Calculated properties

## Ti(cyclo[CCHCHCHCHCH])(C6H6) adsorbed on Si/Ti-terminated C54-TiSi2(131) (axes a < b < c)
rev-vdW-DF2 results
shortest adsorbate-to-substrate Ti–Si bond distance: 2.61 Å
nearest-neighbor distance from adsorbate Ti to surface Ti: 3.02 Å
shortest adsorbate-to-substrate C–Ti bond distance: 2.25 Å
shortest adsorbate-to-substrate H–Ti bond distance: 2.08 Å
longest titanium-carbon bond length in the adsorbate: 2.45 Å
maximum C-C bond length within the adsorbate: 1.45 Å